When interstitial hydrogen in low-density amorphous InGaZnO$_4$ (5.24 g/cm³) (168-atom cell, configuration 4, Fermi energy at the conduction band edge, ½H$_2$ reference) is calculated with r2SCAN meta-GGA (remark: a learned potential made the glass; the activation energy is too high, to judge by measurements), the ΔE$_f$(min) + ΔE$_m$(long-range) for charge state +1 is 0.12 eV.